Calculated properties

Formula	Symmetry	Method	Result
Cu$_3$SSe$_2$ (110)	No. 63	DFT-r2SCAN	surface energy 0.43 J/m²
CF$_6$O$_2$Te (31$\bar{2}$)	No. 2	r²SCAN+rVV10	surface energy 0.11 J/m²
AcSn$_3$ (110)	No. 221	DFT-r2SCAN	surface energy 0.55 J/m²
BiCo$_3$Sn	No. 62	r²SCAN+rVV10	formation energy 0.26 eV per atom